Calculated properties

| Crystal | Symmetry | Functional | Result |
|---|---|---|---|
| orthorhombic TlV2O13I3 | Ima2 | DFT (r2SCAN) | iodine 5p occupation number per atom 2.2; VBM-referenced center of mass of the occupied I 5p partial DOS -5.18 eV; oxygen 2p occupation number per atom 4.8; VBM-referenced center of mass of the occupied O 2p partial DOS -2.54 eV |
| K2MgF4 | I4/mmm | DFT (r2SCAN) | potassium 3p occupation number per atom 6.0; VBM-referenced center of mass of the occupied K 3p partial DOS -9.52 eV; fluorine 2p occupation number per atom 5.8; VBM-referenced center of mass of the occupied F 2p partial DOS -0.96 eV |